{"formula": "a-InGaZnO4 (low density, 4.75 g/cc)", "case": "In atom (neighbours O at 2.09, 2.10, 2.15, 2.19 and 2.23 Å; nearest metal Ga at 2.99 Å; 4.68 Å from the defect) at an O vacancy holding one H (charge 0; as H on metal; the missing O was bonded to 1 In, 1 Ga and 1 Zn; nearest metals Zn at 1.7 Å, Ga at 1.9 Å, In at 2.8 Å, Ga at 3.2 Å and Zn at 3.7 Å)", "xc": "LAK on r2SCAN geometries", "remark": "a learned potential made the glass; it may ionize in a larger cell; this form is never the stable one in HSE06", "net s spin on the atom (in its PAW sphere) [electrons]": 0.007, "net p spin on the atom (in its PAW sphere) [electrons]": -0.001, "net d spin on the atom (in its PAW sphere) [electrons]": 0.000}
{"formula": "Bi(OtBu)3 adsorbed on α-cristobalite SiO2(101) with 4.9 single silanols per nm²", "case": "coverage 0.61 per nm², intact", "xc": "r2SCAN+rVV10", "net Bader charge on the adsorbate [e]": 0.12, "vacuum level shift on adsorption [eV]": -0.34}